[optB88-vdW] VZr4CN4 [Cm]: density of electronic states g(E) within roughly 0.4 eV on either side of the Fermi level = 0.403 states/eV per atom
[r2SCAN] Hf4SiC2 [P21/m], V_Hf^{0} center (3-fold site), 28-atom cell: density of electronic states g(E) within roughly 0.4 eV on either side of the Fermi level = 0.406 states/eV per atom